First-principles data

Sn3GeSi2 (space group Cm) by DFT-PBEsol => DOS within ~0.4 eV of EF 0.096 states/eV per atom
Y4SiAsS2 (space group P2/m, #10) by DFT-r2SCAN (remark: doubtful) => DOS within ~0.4 eV of EF 0.214 states/eV per atom
Pt2GeSi2 (space group P-1) by DFT-r2SCAN => DOS within ~0.4 eV of EF 0.291 states/eV per atom
ZnAl2O4 spinel (space group Fd-3m, #227), substitutional rhodium impurity at the aluminum site, 1 of 8 replaced by M08-HX => theoretical largest energy gap near the Fermi level 8.078 eV, theoretical HOMO-LUMO gap 8.078 eV